Computed values

crystal; space group; case; method; calculated band gap [eV]; expt.
layered hexagonal AlN; P63/mmc; +2.4% uniaxial strain along [0001]; DFT (PBEsol); 3.02; unstrained AlN (2H, P63mc): band gap = 6.2 eV (direct)
Cu3Zn3OS5; P3m1; P = 2 GPa; r2SCAN+D3(BJ); 0.00; -